First-principles data

When the monoclinic ReGe2(40-1) surface in C2/m is calculated with DFT-r2SCAN, the workfunction is 4.72 eV.

We ran DFT-r2SCAN on orthorhombic copper germanide and found that its density is 8.84 g/cc, its energy above the convex hull of competing phases is 15 meV/atom, its atomization energy per atom is 3.88 eV per atom and its Fermi-level density of states is 0.26 per eV per atom.

We ran DFT-HSE06 on monoclinic Ti3Sr2O8 in C2/m and found that its static k value is 86.3.

When tetragonal Cd2HgMgS4 in I-42m is calculated with derived from AMSET without the carriers' screening of phonons (r2SCAN's bands fitted to HSE06's, with spin-orbit coupling), and from the phonons' Boltzmann equation (r2SCAN+rVV10), the ZT_max (n-type, T = 600 K, κ_ph scaled from 300 K) is 0.169.

We ran r2SCAN+rVV10 with independent particles and HSE06's gap, at long wavelengths on orthorhombic Zn2BaAs2 and found that its long-wavelength birefringence in the independent-particle approximation is 0.120 and its index of refraction n(λ → ∞) at the independent-particle level is 3.46.

When CuCr2Te4 in Fd-3m is calculated with DFT-r2SCAN, the bulk modulus B is 61 GPa.

When orthorhombic AlGaZnO4 in Imma is calculated with AMSET without the carriers' screening of phonons (r2SCAN's bands fitted to HSE06's, with spin-orbit coupling), the n-type carrier mobility at 600 K computed with AMSET is 38 cm2/V·s, the maximum n-type power factor at 600 K (AMSET) is 1.9 μW/(cm K²), the Seebeck coefficient calculated with AMSET at 600 K and an electron concentration of 10¹⁹ cm⁻³ is -202 μV K⁻¹, the ZT at optimal n-type doping (T = 600 K, assumed κ_L) is 0.10, the AMSET-calculated n-type mobility at 600 K along the axis with the second-highest mobility is 36 cm2/V·s and the Fröhlich scattering rate for electrons in the pristine material at 600 K is 136.8 per ps.

We ran DD-RSH-CAM with spin-orbit coupling on tetragonal Zn3MgSe4 in I-42m and found that its calculated E_gap is 3.24 eV.

We ran r2SCAN, with independent particles on ThCo2Ge2 in I4/mmm (gap: HSE06, wavelength: 365, period: 100, width: 30, height: 225) and found that its optical constant n of the film at a wavelength of 365 nm is 3.04 and its optical constant k of the film at 365 nm is 2.12.

We ran DFT-PBEsol on cubic Ru3Si7 in Im-3m (wavelength: 555, thickness: 200) and found that its b* (yellowness/blueness) is -14, its C* value in CIELAB colour space is 14, its total solar absorptance of a smooth, flat surface is 49 %, its luminous transmittance in daylight (200 nm film) is 1 %, its hyperbolic window width ΔE is 0.00 eV and its ΔR between polarizations at 555 nm is 0 points.

We ran DFT-r2SCAN on rhombohedral Y4As3 in R-3m and found that its E_form is -1.51 eV per atom.

When cubic Ru7Sc4Ge6 in Im-3m is calculated with DFT-r2SCAN, the E_form is -0.65 eV per atom.

We ran r2SCAN+rVV10 on ScRhP in Pnma and found that its hyperbolic window width ΔE is 0.00 eV, its C* value in CIELAB colour space is 4, its color coordinate L* is 73, its CIE a* is 4, its b* (yellowness/blueness) is -2 and its minimum plasma frequency over polarization directions is 2.08 eV.

When triclinic BaSc2S4O12 in P-1 is calculated with r2SCANh, the optical dielectric constant is 2.98, the lowest optical phonon frequency at Γ is 35 cm-1 and the max. Gamma-point phonon frequency (incl. LO/TO splitting) is 1091 cm-1.

We ran r2SCANh on tetragonal In2SiSe in I-42d and found that its calculated minimum direct energy gap is 1.20 eV, its calculated band gap in the presence of spin-orbit coupling is 1.14 eV, its density is 4.87 g/cc and its energy above the convex hull of competing phases is 68 meV/atom.

We ran DFT-PBEsol on the C54-titanium disilicide(010) surface and found that its workfunction is 4.65 eV. Experimentally, TiSi2 (Fddd) has a work function of 4 eV.